Simulation summary

Formula; Space group; System; Theory; Remark; Result
Si; -; V_Si-N_Si associate, lowest-energy configuration for each charge state; DFT-r2SCAN; -; "lowest eigenvalue of the elastic dipole tensor in charge state 0 (positive for lattice expansion) -35.9 eV; P2 (q = 0), elastic dipole tensor eigenvalue with P1 ≤ P2 ≤ P3 (positive for expansion) -20.6 eV; largest principal value of the elastic dipole tensor in charge state 0 (positive for lattice expansion) -2.8 eV"
GeSbZr; P4/nmm; cell and coordinates from the r²SCAN meta-GGA; DFT-r2SCAN; -; "resistivity–mean free path product for transport along a, constant-λ approximation 13.8 ×10⁻¹⁶ Ω m²; resistivity–mean free path product for transport along c, constant-λ approximation 61.1 ×10⁻¹⁶ Ω m²; ρλ product (constant mean free path, from the direction-averaged conductivity) 18.5 ×10⁻¹⁶ Ω m²"
Ge(100)-(2×1) with two H atoms per dimer, one at each end; -; "Cl atom (in ClMoO2; bonded to Mo) of the adsorbed product of the step Ge-H* + MoO2Cl2 → Ge-MoO2Cl* + HCl, coverage = 0.78/nm2"; r2SCAN+rVV10; the product may have lower forms; "chlorine–molybdenum bond length 2.27 Å; vertical distance above the highest heavy atom of the adsorbate-free surface 2.4 Å"
the reaction NiCl2* + SiCl3* → NiCl* + SiCl4* on Si-terminated NiSi2(111); -; -; optB88-vdW//rev-vdW-DF2; this method puts whole depositions too far uphill; reaction energy with each species adsorbed separately 0.26 eV
GaN (wurtzite), Be content 25% and Hf content 25% of cation sites; -; relaxed lattice parameters and positions (zero stress), one Ga₂₄Be₁₂Hf₁₂N₄₈ SQS, no configurational averaging; DFT-PBEsol; the same calculation in r2SCAN+rVV10 missed its lab check; "ε∞ perpendicular to c 6.42; electronic contribution-only relative permittivity ε∞,33, 3 ∥ c 6.67"
the gas-phase dissociative ionization e⁻ + In(OiPr) → In + OiPr⁺ (rearranged) + 2 e⁻; -; -; r2SCAN-D4//ωB97X-D3(BJ); not checked against measurements; thermochemical onset at 0 K 9.05 eV
Xe + Pt system (two neutral atoms in free space); -; lowest state found, referenced to the free atoms; scalar-relativistic MP2; not checked against measurements; "V(r = 0.45 Å) 6222.0 eV; V(r = 0.5 Å) 4503.4 eV; V(r = 0.6 Å) 2524.0 eV; V(r = 0.7 Å) 1462.0 eV; V(r = 0.8 Å) 878.8 eV; V(r = 0.9 Å) 549.8 eV"
gaseous AuMe; -; name: methylgold; B2GP-PLYP-D3(BJ)//ωB97X-D3(BJ); not checked against measurements; "vertical IE 9.54 eV; adiabatic ionization energy 9.47 eV; electron affinity (vertical) 0.47 eV; EA_adiab 0.54 eV; VDE of the anion 0.64 eV"
ion-pair production in the gas phase (e + SiF₃I → SiF₂I⁺ + F⁻ + e); -; -; PBE0-D3(BJ)//ωB97X-D3(BJ); not checked against measurements; thermochemical onset at 0 K 11.46 eV
N + Ca system (two neutral atoms in free space); -; vs. Ecm, classical scattering on the repulsive part of V(r), lowest state found; scalar-relativistic r2SCAN; not checked against measurements; transport cross section at 100 eV 2.01 Å²
β′-AgZn; Pm3̄m; -; DFT-PBEsol; not checked against measurements; "electron-phonon coupling constant λ 0.371; transport e-ph coupling strength λtr 0.414; logarithmically averaged phonon energy ħω_log 9.10 meV"
near-interface N-Ga3 dangling bond for Al₂O₃ on GaN(0001); -; 1.1 Å into the GaN from interface 2, the N face, (000-1), of GaN against Al2O3, total charge 0, reaction: among the atoms of N• + H2, a step that breaks N-H and forms N-H; DFT-HSE06; "one path at one site in one model; a more direct path may be much lower; the dangling bond's spin starts on another atom; not checked against measurements"; "barrier for the forward reaction 0.60 eV; energy of the transition state relative to the final state 0.60 eV"